DFT results

orthorhombic AlZnAsS [Pca21, orthorhombic], (010) surface plane; the study of adsorption in HSE06 (starting from r²SCAN's structures); HSE06 adsorption energy of S: 1.31 eV
stannite-type ZnCu2GeS4, (001) surface plane; the study of adsorption in HSE06 (starting from r²SCAN's structures); HSE06 adsorption energy of S: 1.30 eV
tetragonal Cu3Sc [I4/mmm, tetragonal], (112) surface plane; the study of adsorption in HSE06 (starting from r²SCAN's structures); HSE06 adsorption energy of S: -2.812 eV
GaAl3As4 [P-43m], (100) surface; the study of adsorption in HSE06 (starting from r²SCAN's structures); HSE06 adsorption energy of S: -0.18 eV
IrAl3 [P63/mmc], (10-10) surface; the study of adsorption in HSE06 (starting from r²SCAN's structures); HSE06 adsorption energy of S: -1.62 eV
Ca2AgInTe4 [I-42m], (102) surface; the study of adsorption in HSE06 (starting from r²SCAN+rVV10's structures); HSE06 adsorption energy of S: -0.18 eV
orthorhombic ordered Mg0.25Zn0.75Te [Pmn21, orthorhombic], (230) surface plane; the study of adsorption in HSE06 (starting from r²SCAN+rVV10's structures); HSE06 adsorption energy of S: 0.54 eV
monoclinic ordered SnTe0.75Se0.25 [P2/c, monoclinic], (10-1) surface plane; the study of adsorption in HSE06 (starting from r²SCAN+rVV10's structures); HSE06 adsorption energy of S: 0.81 eV
cubic Pt3Li3As2 [I213, cubic], (110) surface plane; the study of adsorption in HSE06 (starting from r²SCAN's structures); HSE06 adsorption energy of S: -0.907 eV
monoclinic BiAg3Se4 [C2/m, monoclinic], (001) surface plane; the study of adsorption in HSE06 (starting from r²SCAN+rVV10's structures); HSE06 adsorption energy of S: 0.16 eV
tetragonal Ga2Cu2Ca [I4/mmm, tetragonal], (103) surface plane; the study of adsorption in HSE06 (starting from r²SCAN's structures); HSE06 adsorption energy of S: -1.639 eV
monoclinic In3Ag5 [C2/c, monoclinic], (221) surface plane; the study of adsorption in HSE06 (starting from r²SCAN's structures); HSE06 adsorption energy of S: -0.489 eV
trigonal Al2Rh3Nb [P-3m1, trigonal], (0001) surface plane; the study of adsorption in HSE06 (starting from r²SCAN's structures); HSE06 adsorption energy of S: -0.945 eV
CaPt3As [P4/nmm], (001) surface; the study of adsorption in HSE06 (starting from r²SCAN's structures); HSE06 adsorption energy of S: -1.816 eV
cubic AgCu4Zr [F-43m, cubic], (111) surface plane; the study of adsorption in HSE06 (starting from r²SCAN's structures); HSE06 adsorption energy of S: -2.613 eV